Simulation summary

Lu2Ni12P7 in P-6, no. 174 (relaxed using the r2SCAN functional) was studied in r²SCAN + spin-orbit coupling + Boltzmann transport with a constant mean free path (remark: the same calculation in r2SCAN missed its lab check; a component's sign depends on the scattering that is assumed; so anisotropic that a polycrystal's value can lie far from the mean), where its normal Hall coefficient at 295 K (low field along a, negative for n-type conduction) equals -0.537 ×10⁻¹⁰ m³/C, its low-field ordinary Hall coefficient RH at 295 K for B ∥ c equals 12.3 ×10⁻¹⁰ m³/C and its ordinary Hall coefficient R0 in the weak-field limit at 295 K, averaged over directions (negative for electron-like carriers) equals 3.74 ×10⁻¹⁰ m³/C.
D024 ZrPd3 in P6_3/mmc, no. 194 (relaxed using the r2SCAN functional) was studied in r²SCAN + Boltzmann transport with a constant relaxation time (remark: this method missed its lab check on Hall coefficients for a constant mean free path; a component's sign depends on the scattering that is assumed), where its normal Hall coefficient at 295 K (low field along a, negative for n-type conduction) equals 10.7 ×10⁻¹⁰ m³/C, its low-field ordinary Hall coefficient RH at 295 K for B ∥ c equals 27.1 ×10⁻¹⁰ m³/C and its ordinary Hall coefficient R0 in the weak-field limit at 295 K, averaged over directions (negative for electron-like carriers) equals 16.2 ×10⁻¹⁰ m³/C.
La5Cu4P4O4Cl2 in I4/mmm (r2SCAN structure) was studied in LAK + Boltzmann transport with a constant relaxation time (remark: the same calculation in r2SCAN missed its lab check on Hall coefficients for a constant mean free path; a component's sign depends on the scattering that is assumed; may not be converged; so anisotropic that a polycrystal's value can lie far from the mean; numerically unsure, as it hardly conducts in one direction), where its normal Hall coefficient at 295 K (low field along a, negative for n-type conduction) equals 149 ×10⁻¹⁰ m³/C, its low-field ordinary Hall coefficient RH at 295 K for B ∥ c equals -1.27 ×10⁻¹⁰ m³/C and its ordinary Hall coefficient R0 in the weak-field limit at 295 K, averaged over directions (negative for electron-like carriers) equals 99.1 ×10⁻¹⁰ m³/C.
LiRh2Si2 in P4/mbm, no. 127 (relaxed using the r2SCAN functional) was studied in PBEsol + Boltzmann transport with a constant mean free path (remark: the same calculation in r2SCAN missed its lab check; the mean Hall coefficient's sign depends on the scattering that is assumed), where its normal Hall coefficient at 295 K (low field along a, negative for n-type conduction) equals 1.96 ×10⁻¹⁰ m³/C, its low-field ordinary Hall coefficient RH at 295 K for B ∥ c equals -2.81 ×10⁻¹⁰ m³/C and its ordinary Hall coefficient R0 in the weak-field limit at 295 K, averaged over directions (negative for electron-like carriers) equals 0.369 ×10⁻¹⁰ m³/C.
Within HSE06 + Boltzmann transport with a constant relaxation time, YPdSi in Pmmn, no. 59 (geometry optimized at the r²SCAN level, axis convention a < c < b) (remark: the same calculation in r2SCAN missed its lab check on Hall coefficients for a constant mean free path; a component's sign depends on the scattering that is assumed; so anisotropic that a polycrystal's value can lie far from the mean) is found to have a normal Hall coefficient at 295 K (low field along a, negative for n-type conduction) of 4.42 ×10⁻¹⁰ m³/C, an initial slope dρ_H/dB of the ordinary Hall resistivity for B ∥ b at 295 K (negative if electron-like) of 13.8 ×10⁻¹⁰ m³/C, a low-field ordinary Hall coefficient RH at 295 K for B ∥ c of 3.54 ×10⁻¹⁰ m³/C and an ordinary Hall coefficient R0 in the weak-field limit at 295 K, averaged over directions (negative for electron-like carriers) of 7.27 ×10⁻¹⁰ m³/C.
Within LAK + Boltzmann transport with a constant relaxation time, HgCd2 in I4/mmm, no. 139 (relaxed using the r2SCAN functional) (remark: the same calculation in r2SCAN missed its lab check on Hall coefficients for a constant mean free path; the mean Hall coefficient's sign depends on the scattering that is assumed) is found to have a normal Hall coefficient at 295 K (low field along a, negative for n-type conduction) of -0.265 ×10⁻¹⁰ m³/C, a low-field ordinary Hall coefficient RH at 295 K for B ∥ c of -0.812 ×10⁻¹⁰ m³/C and an ordinary Hall coefficient R0 in the weak-field limit at 295 K, averaged over directions (negative for electron-like carriers) of -0.448 ×10⁻¹⁰ m³/C.
Mo3Re2C in P4132 (r2SCAN structure) was studied in r²SCAN + spin-orbit coupling + Boltzmann transport with a constant relaxation time (remark: the same calculation in r2SCAN missed its lab check on Hall coefficients for a constant mean free path), where its normal Hall coefficient at 295 K (low field, negative for n-type conduction) equals 0.054 ×10⁻¹⁰ m³/C.
fluorite-type PtSn2 (relaxed using the r2SCAN functional) was studied in PBEsol + Boltzmann transport with a constant mean free path (remark: the same calculation in r2SCAN missed its lab check; the mean Hall coefficient's sign depends on the scattering that is assumed), where its normal Hall coefficient at 295 K (low field, negative for n-type conduction) equals -1.15 ×10⁻¹⁰ m³/C.
Within HSE06 + Boltzmann transport with a constant mean free path, Zr2Al3 in Fdd2 (r2SCAN structure, axes c < a < b) (remark: the same calculation in r2SCAN missed its lab check; so anisotropic that a polycrystal's value can lie far from the mean) is found to have a normal Hall coefficient at 295 K (low field along a, negative for n-type conduction) of 4.59 ×10⁻¹⁰ m³/C, an initial slope dρ_H/dB of the ordinary Hall resistivity for B ∥ b at 295 K (negative if electron-like) of 2.56 ×10⁻¹⁰ m³/C, a low-field ordinary Hall coefficient RH at 295 K for B ∥ c of 6.50 ×10⁻¹⁰ m³/C and an ordinary Hall coefficient R0 in the weak-field limit at 295 K, averaged over directions (negative for electron-like carriers) of 4.55 ×10⁻¹⁰ m³/C.
Within HSE06 + Boltzmann transport with a constant relaxation time, Li5In4 in P-3m1, no. 164 (relaxed using the r2SCAN functional) (remark: the same calculation in r2SCAN missed its lab check on Hall coefficients for a constant mean free path) is found to have a normal Hall coefficient at 295 K (low field along a, negative for n-type conduction) of 4.37 ×10⁻¹⁰ m³/C, a low-field ordinary Hall coefficient RH at 295 K for B ∥ c of 7.67 ×10⁻¹⁰ m³/C and an ordinary Hall coefficient R0 in the weak-field limit at 295 K, averaged over directions (negative for electron-like carriers) of 5.47 ×10⁻¹⁰ m³/C.
Within PBEsol + Boltzmann transport with a constant mean free path, Y4Co3Ga16 in P4/mmm, no. 123 (relaxed using the r2SCAN functional) (remark: the same calculation in r2SCAN missed its lab check; so anisotropic that a polycrystal's value can lie far from the mean) is found to have a normal Hall coefficient at 295 K (low field along a, negative for n-type conduction) of -14.4 ×10⁻¹⁰ m³/C, a low-field ordinary Hall coefficient RH at 295 K for B ∥ c of 0.684 ×10⁻¹⁰ m³/C and an ordinary Hall coefficient R0 in the weak-field limit at 295 K, averaged over directions (negative for electron-like carriers) of -9.35 ×10⁻¹⁰ m³/C.
L12 TiPt3 (relaxed using the r2SCAN functional) was studied in r²SCAN + spin-orbit coupling + Boltzmann transport with a constant relaxation time (remark: the same calculation in r2SCAN missed its lab check on Hall coefficients for a constant mean free path; the mean Hall coefficient's sign depends on the scattering that is assumed; may not be converged), where its normal Hall coefficient at 295 K (low field, negative for n-type conduction) equals 6.33 ×10⁻¹⁰ m³/C.
Within HSE06 + Boltzmann transport with a constant mean free path, ZrRhGa in P-62m, no. 189 (relaxed using the r2SCAN functional) (remark: the same calculation in r2SCAN missed its lab check; so anisotropic that a polycrystal's value can lie far from the mean) is found to have a normal Hall coefficient at 295 K (low field along a, negative for n-type conduction) of -1.77 ×10⁻¹⁰ m³/C, a low-field ordinary Hall coefficient RH at 295 K for B ∥ c of 8.13 ×10⁻¹⁰ m³/C and an ordinary Hall coefficient R0 in the weak-field limit at 295 K, averaged over directions (negative for electron-like carriers) of 1.53 ×10⁻¹⁰ m³/C.
TaReSi in Ima2, no. 46 (r2SCAN cell and atomic positions, with b > a > c) was studied in LAK + Boltzmann transport with a constant mean free path (remark: the same calculation in r2SCAN missed its lab check), where its normal Hall coefficient at 295 K (low field along a, negative for n-type conduction) equals 6.54 ×10⁻¹⁰ m³/C, its initial slope dρ_H/dB of the ordinary Hall resistivity for B ∥ b at 295 K (negative if electron-like) equals -12.7 ×10⁻¹⁰ m³/C, its low-field ordinary Hall coefficient RH at 295 K for B ∥ c equals 2.62 ×10⁻¹⁰ m³/C and its ordinary Hall coefficient R0 in the weak-field limit at 295 K, averaged over directions (negative for electron-like carriers) equals -1.18 ×10⁻¹⁰ m³/C.
pyrite-type platinum dibismuthide (relaxed using the r2SCAN functional) was studied in LAK + Boltzmann transport with a constant mean free path (remark: the same calculation in r2SCAN missed its lab check; without dispersion, so weakly bound layers or chains may lie too far apart; the mean Hall coefficient's sign depends on the scattering that is assumed), where its normal Hall coefficient at 295 K (low field, negative for n-type conduction) equals 6.18 ×10⁻¹⁰ m³/C.
Within HSE06 + Boltzmann transport with a constant relaxation time, Mg2Au in Pnma, no. 62 (after r2SCAN structural relaxation, unit cell with b < a < c) (remark: the same calculation in r2SCAN missed its lab check on Hall coefficients for a constant mean free path; a component's sign depends on the scattering that is assumed) is found to have a normal Hall coefficient at 295 K (low field along a, negative for n-type conduction) of 0.144 ×10⁻¹⁰ m³/C, an initial slope dρ_H/dB of the ordinary Hall resistivity for B ∥ b at 295 K (negative if electron-like) of 0.427 ×10⁻¹⁰ m³/C, a low-field ordinary Hall coefficient RH at 295 K for B ∥ c of 0.891 ×10⁻¹⁰ m³/C and an ordinary Hall coefficient R0 in the weak-field limit at 295 K, averaged over directions (negative for electron-like carriers) of 0.487 ×10⁻¹⁰ m³/C.
L12 LaTl3 in Pm-3m, no. 221 (relaxed using the r2SCAN functional) was studied in r²SCAN + spin-orbit coupling + Boltzmann transport with a constant mean free path (remark: the same calculation in r2SCAN missed its lab check; the mean Hall coefficient's sign depends on the scattering that is assumed), where its normal Hall coefficient at 295 K (low field, negative for n-type conduction) equals 2.54 ×10⁻¹⁰ m³/C.
Within PBEsol + Boltzmann transport with electron-phonon scattering, NbRh3 in Pm-3m, no. 221 (remark: the same calculation in r2SCAN missed its lab check on Hall coefficients for a constant mean free path) is found to have a normal Hall coefficient at 295 K (low field, negative for n-type conduction) of 3.54 ×10⁻¹⁰ m³/C and a μ_Hall (T = 295 K, e-ph scattering only) of 44 cm2/V·s.
Within HSE06 + Boltzmann transport with a constant mean free path, Ta6Zn7 in R-3m, no. 166 (relaxed using the r2SCAN functional) (remark: the same calculation in r2SCAN missed its lab check) is found to have a normal Hall coefficient at 295 K (low field along a, negative for n-type conduction) of -1.18 ×10⁻¹⁰ m³/C, a low-field ordinary Hall coefficient RH at 295 K for B ∥ c of -33.4 ×10⁻¹⁰ m³/C and an ordinary Hall coefficient R0 in the weak-field limit at 295 K, averaged over directions (negative for electron-like carriers) of -11.9 ×10⁻¹⁰ m³/C.
Within PBEsol + Boltzmann transport with a constant relaxation time, Sc5Sn3 in P6_3/mcm, no. 193 (relaxed using the r2SCAN functional) (remark: the same calculation in r2SCAN missed its lab check on Hall coefficients for a constant mean free path; a component's sign depends on the scattering that is assumed) is found to have a normal Hall coefficient at 295 K (low field along a, negative for n-type conduction) of -13.0 ×10⁻¹⁰ m³/C, a low-field ordinary Hall coefficient RH at 295 K for B ∥ c of 1.05 ×10⁻¹⁰ m³/C and an ordinary Hall coefficient R0 in the weak-field limit at 295 K, averaged over directions (negative for electron-like carriers) of -8.31 ×10⁻¹⁰ m³/C.
Within LAK + Boltzmann transport with a constant mean free path, Ag2ScAl in Fm-3m (r2SCAN structure) (remark: the same calculation in r2SCAN missed its lab check) is found to have a normal Hall coefficient at 295 K (low field, negative for n-type conduction) of 2.68 ×10⁻¹⁰ m³/C.
Pd5AgP in P4/mmm, no. 123 (relaxed using the r2SCAN functional) was studied in PBEsol + Boltzmann transport with a constant mean free path (remark: the same calculation in r2SCAN missed its lab check), where its normal Hall coefficient at 295 K (low field along a, negative for n-type conduction) equals -2.09 ×10⁻¹⁰ m³/C, its low-field ordinary Hall coefficient RH at 295 K for B ∥ c equals -0.251 ×10⁻¹⁰ m³/C and its ordinary Hall coefficient R0 in the weak-field limit at 295 K, averaged over directions (negative for electron-like carriers) equals -1.48 ×10⁻¹⁰ m³/C.
θ-CuAl2 in I4/mcm (r2SCAN structure) was studied in PBEsol + Boltzmann transport with a constant mean free path (remark: the same calculation in r2SCAN missed its lab check; a component's sign depends on the scattering that is assumed), where its normal Hall coefficient at 295 K (low field along a, negative for n-type conduction) equals 0.908 ×10⁻¹⁰ m³/C, its low-field ordinary Hall coefficient RH at 295 K for B ∥ c equals 0.009 ×10⁻¹⁰ m³/C and its ordinary Hall coefficient R0 in the weak-field limit at 295 K, averaged over directions (negative for electron-like carriers) equals 0.608 ×10⁻¹⁰ m³/C.
Within r²SCAN + Boltzmann transport with a constant relaxation time, LaRh3 in R-3m, no. 166 (relaxed using the r2SCAN functional) (remark: this method missed its lab check on Hall coefficients for a constant mean free path) is found to have a normal Hall coefficient at 295 K (low field along a, negative for n-type conduction) of 1.11 ×10⁻¹⁰ m³/C, a low-field ordinary Hall coefficient RH at 295 K for B ∥ c of 1.64 ×10⁻¹⁰ m³/C and an ordinary Hall coefficient R0 in the weak-field limit at 295 K, averaged over directions (negative for electron-like carriers) of 1.29 ×10⁻¹⁰ m³/C.